First-principles data

Calculations on an O atom (bonded to 1 In and 2 Ga; 3.22 Å from the defect) at an O vacancy (charge +2; the missing O was bonded to 2 In and 1 Ga; nearest metals In at 1.9 Å, In at 2.5 Å, Ga at 2.7 Å, Ga at 3.4 Å and In at 3.8 Å) in low-density non-crystalline InGaZnO4 (mass density 4.75 g/cm³) with LAK on r2SCAN geometries (remark: such values missed their lab check; a learned potential made the glass) yield a C_Q(¹⁷O) of 4.99 MHz.